First-principles data

formula  space group  case  functional  remark  result
Mo₄TaSc  F4̄3m  Hf atom occupying a Sc lattice site, 1 out of 4  DFT-PBE  -  unit cell dimension a 7.501 Å; average distance from the dopant site to its 16 nearest neighbors 3.145 Å; relative change in volume per atom -0.011 %
Cd2Zn8TeS5Se4  Pm  -  PET-OMat-S (machine-learned potential)  -  bulk modulus B 56 GPa
Ti₂ZrHfO₈  Pm  -  PET-OMAD-S (machine-learned potential)  -  mixing energy relative to ZrTiO₄ and HfTiO₄ in the Pmc21 structure 0.025 meV per atom
Mo6RhNi  Pm-3  -  vdW-DF-cx  -  average volume per atom 14.7 Å^3/atom
PtSnSe₄  P3̄m1  Bi atom occupying a Pt lattice site, 1 out of 4  MACE-MPA-0 (machine-learned potential)  doubtful: it includes the strain energy of another functional's geometry  substitution energy 1.04 eV
Al₃In₂P₂As₃  R3m  (112̄0) slab, thickness t = 6.2 Å  DFT-PBE  -  conduction band minimum below the vacuum level 4.77 eV
RuVO₄  P2₁/c  (0 1 0) slab, thickness t = 9.5 Å  SevenNet-0 (machine-learned potential)  -  surface energy 0.97 J/m^2
As4P3I3  Cm  -  PBE+D3(BJ)  -  N(E) within ~0.2 eV of E_F 0.341 states/eV per atom